Computed values

chlorine trifluoride (Pnma) by DFT-r2SCAN => net moment 0.00 μB per atom
Al$_2$CuSiTe$_6$ (P2$_1$) by r²SCAN+rVV10 => volume 31.7 Å³ per atom
Hf$_2$FeCuO$_6$ (R3) by r²SCAN+U => volume 11.7 Å³ per atom
HfAuBiTe$_4$ (P6$_3$mc) by r²SCAN+rVV10 => volume 31.5 Å³ per atom